We ran MACE-MPA-0 (machine-learned potential) on La5SbBi4 in I4/m and found that its lowest zone-center optical phonon frequency (negative if imaginary) is 52.33 1/cm.

We ran PET-MAD-S 1.6 (machine-learned potential) on SrMg2Ir4Si4 in I-42m and found that its lowest zone-center optical phonon frequency (negative if imaginary) is 58.88 1/cm.